Simulation summary

| formula | space group | system | functional | remark | result |
|---|---|---|---|---|---|
| cubic gallium monoarsenide | - | chlorine dopant on an arsenic site, defect charge of +2 | DFT-r2SCAN | such values missed their lab check, which had only other elements; one k-point can split like atoms by about 0.3 eV | ΔEB(Ga 2p) w.r.t. perfect bulk (initial-state approx., 1 atom, 2.7 Å from defect center) 1.11 eV; initial-state contribution to the Ga 2p XPS binding-energy shift from the pristine crystal, averaged over 3 atoms 2.8 Å from the defect centre 1.12 eV |
| hexagonal WC (tungsten monocarbide) | P6̄m2, No. 187 | freestanding 0.51-nm-thick (101̄0)-oriented thin film, 4 atomic layers thick, inequivalent surfaces, C termination on top, current in the [12̄10] direction at 300 K | RPBE on rescaled r2SCAN geometries | not checked against measurements; functionals differ widely on its moments | ballistic electrical conductance per unit transverse length 9.59 G₀/nm; conductance per unit cross-section in the ballistic limit 1.46 ×10¹⁵ S/m²; ballistic conductance per unit area relative to bulk 5.32; fraction of bulk conductivity at the same constant scattering time 4.92; majority-spin ballistic conductance fraction G_maj/(G_maj + G_min) 47 % |
| H/Si(100)-(2×1) at one H per dimer atom | - | MoO2Br2 adsorbed, surface cell area 1.18 nm² | r2SCAN+rVV10 | not checked against measurements | molecular ΔE_ads (negative for binding) -0.46 eV |
| orthorhombic YSi (yttrium monosilicide) | Cmcm, No. 63 | yttrium-site vacancy | PBEsol + dilute-defect thermodynamics | not checked against measurements | effective defect formation energy in the stoichiometric compound at low temperature 2.28 eV |
| bare Ru(0001) | - | reaction BuCCH → C6H9* + H* (by C-H scission; BuCCH = 1-hexyne), 1.01 nm² cell, gas at 10 Pa | transition-state theory on r2SCAN+rVV10 | this method missed its lab check on sticking probabilities | kB T² d ln k/dT for the reaction from the adsorbed state at 250 °C 0.52 eV; log10 A (s⁻¹), reaction from the adsorbed state, 250 °C 13.3; lg(k/s⁻¹) for the reaction starting from the adsorbed state, 250 °C 8.3; log10 of the rate constant of the reverse reaction in s⁻¹ at 250 °C 6.0; log10 of the reaction probability at 250 °C 0.0 |
| amorphous-phase Si₃N₄ | - | reaction Si-N + NH3 → Si-NH2 + H-N of one molecule with one Si-N bond, for one representative 1.74 Å Si–N bond, attacked Si coordinated by 4 N, leaving N by 3 Si, at 118° and 124° to the breaking bond | PBE0-D3(BJ) on r2SCAN+rVV10 geometries | barely checked against measurements; a learned potential made the glass; other bonds change too; probably about 0.2 eV too low, to judge by coupled cluster on molecules; the highest of 2 saddles; includes the molecule's move from another atom, where it may react more easily; the attacked bond doesn't fully break; a higher saddle may lie on the way | transition-state energy above the molecule's lowest state beside the bond 1.40 eV |
| gas-phase dissociation CoH(chd)⁺ (rearranged) → Co(chd) + H⁺ | - | chd: 1,3-cyclohexadiene | ωB97M-V//ωB97X-D3(BJ) | not checked against measurements; spin-contaminated; a ground state's spin is unsure | dissociation energy at 0 K 10.01 eV |
| reaction Ti(CH3CH(CH3)O)4(NH3)* → Ti(CH3CH(CH3)O)4(NH2)* + H* on N/Ti-terminated TiN(100) | - | - | optB88-vdW//rev-vdW-DF2 | this method puts whole depositions too far uphill | ΔE of reaction with adsorbates at infinite separation -0.05 eV |
| an isolated pair of neutral B and Pb atoms | - | lowest electronic state found, classical scattering by the repulsive part of the potential, by centre-of-mass energy | scalar-relativistic LDA | not checked against measurements | transport cross section at 100 eV 2.85 Å²; transport cross section at 300 eV 1.65 Å²; transport cross section at 1000 eV 0.797 Å²; transport cross section at 3000 eV 0.359 Å² |
| (2,4-dimethylpentadienyl)(ethylcyclopentadienyl)ruthenium adsorbed on amorphous SiO2 with 4.1 OH per nm² | - | coverage 0.69 per nm², intact | r2SCAN+rVV10 | one small patch, and a learned potential made the glass; the surface is metastable, as it has a lower form | net charge of the adsorbed species by Bader partitioning 0.11 e; adsorption-induced vacuum level shift -0.44 eV |
| reaction WO₂Cl₂⁺(g) → WO₂Cl(g) + Cl⁺(g) | - | - | ωB97M-V//ωB97X-D3(BJ) | not checked against measurements | dissociation energy at 0 K 6.05 eV |
| HF + Si(NH₂)(OSiH₃)₂(NHSiH₃) → SiH₃(NH₂) + SiF(NH₂)(OSiH₃)₂ (in water) | - | un-ionized molecules at 1 M in pure water, without explicit solvation | LC-ωPBE-D3(BJ)/SMD//B3LYP-D4 | checked against only a few measurements; the continuum hydrates HF too weakly | Gibbs free energy of reaction at 25 °C -64.8 kJ/mol |
| ZnInGaO4 | R3m | H on O's site, ordered model, (1 Ga + 3 Zn)-coordinated O site, charge +1, no free-carrier scattering, 1e20 defects/cm³ | PBEsol (partly with r2SCAN force constants) + T-matrix and Boltzmann transport | the same calculation in r2SCAN missed its lab check on dopants that give free carriers; the defect's scattering is probably a little low; the real, disordered material conducts heat much less well | lattice thermal conductivity perpendicular to the c axis at 300 K 20.8 W/(m·K); κL ∥ c at 300 K 16.4 W/(m·K) |
| electron-impact dissociative attachment of SeO₂Br gas forming SeOBr and O⁻ | - | - | CCSD(T)//ωB97X-D3(BJ) | not checked against measurements | thermodynamic threshold (T = 0 K) 1.11 eV |
| gas-phase DEA reaction GeH₂(CO) + e⁻ → GeH(CO)⁻ + H | - | - | PBE0-D3(BJ)//ωB97X-D3(BJ) | not checked against measurements | thermodynamic threshold (T = 0 K) 1.28 eV |
| free pair of neutral fluorine and hafnium atoms | - | lowest potential curve found, separated-atom asymptote set to zero | scalar-relativistic LDA | not checked against measurements | interaction energy at a separation of 0.2 Å 10143.9 eV; interaction energy at a separation of 0.25 Å 6200.1 eV; interaction energy at a separation of 0.3 Å 4009.5 eV; interaction energy at a separation of 0.35 Å 2662.8 eV; interaction energy at a separation of 0.4 Å 1825.0 eV; interaction energy at a separation of 0.45 Å 1291.0 eV |
| gaseous AlClI | - | name: chloroiodoaluminium | r2SCAN-D4//ωB97X-D3(BJ) | not checked against measurements | vertical ionisation energy (VIE) 8.42 eV; EA (vertical) 1.67 eV; adiabatic EA 2.27 eV; vertical electron detachment energy of the anion 2.70 eV |
| antipolar orthorhombic (Pbca) HfO₂ with Ta on 12.5% of the cation sites and charge-compensating vacancies on 3.12% of the cation sites | - | zero stress, one Hf₂₇Ta₄O₆₄ special quasirandom structure (SQS) | DFT-PBEsol | not checked against measurements | shortest pseudocubic lattice parameter 4.969 Å; intermediate pseudocubic lattice parameter 5.037 Å; longest pseudocubic lattice constant 5.202 Å |
| I-covered IrAl(110) surface with Al/Ir termination (atomic I adlayer) | - | supercell area of 1.02 nm² | rev-vdW-DF2 | not checked against measurements | mean reaction energy per adsorbate for forming the adlayer from I2(g), at 6.8 nm⁻² -1.47 eV; mean reaction energy per adsorbate for forming the adlayer from I2(g), at 7.8 nm⁻² -1.32 eV; mean reaction energy per adsorbate for forming the adlayer from I2(g), at 8.8 nm⁻² -1.03 eV |
| dissociation step *cyclo[C(CH₂CH₃)(SiCl₃)CHCHCHCH] → *EtC5H4 + *SiCl₃ on Ni₂Si(100) (δ phase, Ni-terminated, axes b < a < c) | - | - | RPBE//rev-vdW-DF2 | not checked against measurements | ΔE of reaction with adsorbates at infinite separation -1.00 eV |
| clean Cu(111) | - | reaction Ru(tmm)(CO)3 → Ru(tmm)(CO)2* + CO* (Ru(tmm)(CO)3 = tricarbonyl(trimethylenemethane)ruthenium) at a full inhibitor layer of methanethiol (bound by MeSH → CH3S* + ½ H2; 6.1 per nm²), less one molecule per cell,, 1.48 nm² supercell, gas pressure 10 Pa | transition-state theory on optB88-vdW//r2SCAN+rVV10 | not checked against measurements; a spectator ligand has slipped on or left its metal; an unconfirmed saddle; the inhibitors move aside, over an unknown barrier; the product can fall back, so it assumes a further step that takes 1 s; the top may be a constrained point on the way into the layer; with estimated vibrations | lg(r_net / s⁻¹) per site, competing pathways excluded, T = 150 °C -25.2; lg(r_net / s⁻¹) per site, competing pathways excluded, T = 250 °C -22.9; lg(r_net / s⁻¹) per site, competing pathways excluded, T = 350 °C -21.4 |
| carbon on the oxygen site with added fluorine near the interface of a-HfO₂ on a-In₂O₃ | - | 6.4 Å into the a-In₂O₃ from interface 1 | DFT-HSE06 | one site in one model; includes a wider rearrangement of the stack; an unsure charge correction; not checked against measurements | detachment energy of fluorine as a free atom when the Fermi level lies at the valence band edge of amorphous In₂O₃ -0.58 eV; detachment energy of fluorine as a free atom when the Fermi level lies at midgap of amorphous In₂O₃ 0.44 eV; binding energy of F relative to a free F atom (positive if bound), Fermi level at the CBM of amorphous In₂O₃ 1.46 eV |
| clean Al(111) | - | recoil ejection of Al from the surface, kick 25° from the outward normal at a random open azimuth to the Al atom, which has 9 Al-Al bonds to the surface and is outermost, 0.83 nm² cell at 0 K, one trajectory after a recoil of 5.38 eV | r2SCAN molecular dynamics | - | local magnetic moment in the atomic spheres of the Al at 10.12 fs 0.00 μB; local magnetic moment in the atomic spheres of the Al at 19.36 fs 0.00 μB; local magnetic moment in the atomic spheres of the Al at 29.1 fs 0.00 μB; local magnetic moment in the atomic spheres of the Al at 39.37 fs 0.00 μB; local magnetic moment in the atomic spheres of the Al at 50.34 fs 0.00 μB; local magnetic moment in the atomic spheres of the Al at 62.27 fs 0.00 μB |
| gas-phase dissociation TaMe4 → TaMe3 + CH3 | - | - | r2SCAN-D4//ωB97X-D3(BJ) | not checked against measurements; a structure keeps a stray imaginary mode; a ground state's spin is unsure | dissociation energy at 0 K 2.90 eV |
| F_i defect in amorphous In-Ga oxide, cation ratio In:Ga = 2:1 | - | fluoride bridging three In atoms when the charge is -1, In–F bonds 2.13 Å, 2.25 Å and 2.45 Å long, EF at the conduction band bottom, F chemical potential taken from ½F₂ | DFT-r2SCAN | a learned potential made the glass; not checked against measurements; one site in one model | E_f (q = -1) -2.90 eV |
| polar orthorhombic (Pca2_1) HfO₂, Al on 6.25% of cation sites, compensating O vacancies on 1.56% of O sites, uncompensated O vacancies on 1.56% of O sites | - | σ = 0, Hf₃₀Al₂O₆₂ SQS (one configuration), monodomain, direction 1 = longest axis, direction 3 = +P defined from the fluorite structure | r2SCAN+rVV10 | not checked against measurements | piezoelectric modulus d33 -2.7 pm/V; piezoelectric modulus d31 -5.1 pm/V; piezoelectric modulus d32 -1.0 pm/V; piezoelectric modulus d15 -7.8 pm/V; piezoelectric modulus d24 9.1 pm/V; substrate-clamped piezoelectric response d33,f along c -4.23 pm/V |
| HfO₂ (polar orthorhombic Pca2₁) doped with Ba on 3.12% of the cation sublattice and charge-balanced by vacancies on 1.56% of O sites | - | epitaxially strained to the (001) plane of the polar phase at -3% biaxial strain, in its own lowest-energy orientation, single Hf₃₁BaO₆₃ SQS | r2SCAN+rVV10 | - | Bader charge of Ba (average) 1.52 e; Bader charge of Hf (average) 2.72 e; Bader charge of O (average) -1.36 e |
| one Mn atom on free-standing monolayer h-BN with a single B vacancy, at 6% biaxial tension | - | - | r2SCAN+rVV10 | not checked against measurements | penetration barrier through the sheet from the landing site 0.01 eV |
| Ir(111), with a quarter layer of O in fcc hollows (2×2) | - | Si atom (in C4H12NSi; bonded to N and 2 C, and to O of the surface) of reacted SiMe3(NMe2) (split into C4H12NSi (on Ir and O) and CH3 (on O)), coverage 0.98 per nm² | r2SCAN ΔSCF on r2SCAN+rVV10 geometries | not checked against measurements; other products may be lower | core-level Si 2p3/2 binding-energy shift (relative to Si bonded to N and 3 C in gaseous SiMe3(NMe2), after adding the adsorbate-free surface's work function) 1.52 eV; initial-state part of the Si 2p3/2 shift (relative to Si bonded to N and 3 C in gaseous SiMe3(NMe2), after adding the adsorbate-free surface's work function) 3.22 eV; final-state (screening) part of the Si 2p3/2 shift (relative to Si bonded to N and 3 C in gaseous SiMe3(NMe2), after adding the adsorbate-free surface's work function) -1.70 eV |
| tetragonal hafnium(IV) oxide | - | bismuth dopant on a hafnium site | G₀W₀@r2SCAN + r2SCAN relaxation energies | spin-orbit coupling matters here, and is left out; the host's gap may be too narrow; not converged with the cell's size; not checked against measurements | trap level Et − Ev (+1/-1) 2.04 eV |
| 4H-SiC (P63mc) doped with 3.8×10²⁰ cm⁻³ N (0.781% of the C sublattice) | - | periodically repeated neutral dopants, h site coordinated by 4 Si, r2SCAN lattice constants of the pristine host, site symmetry 3m, no SOC | DFT-r2SCAN | not checked against measurements; another form is close in energy, and other methods may prefer it | ΔEV on doping (host-core aligned) -0.016 eV; spectral weight retained by the valence band edge 99 %; N-projected weight of the valence-band edge 0.1 %; EC(doped) − EC(undoped) with the host cores aligned -0.023 eV; band-unfolding weight of the CBM state 92 %; projection of the CBM state onto N 0.6 % |
| one Bi atom on free-standing monolayer 1T-PtSe2 with two Se vacancies, one in each face and as close as they can be | - | at the transition state for passing through | r2SCAN+rVV10 | - | absolute out-of-plane displacement from the sheet mid-plane 1.13 Å; Bader charge of Bi 0.88 e; Hirshfeld spin population of Bi, N↑ − N↓ 0.08 μB; total magnetization 1 μB; shortest Bi–Pt distance d_min 2.64 Å; sheet deformation energy 2.42 eV |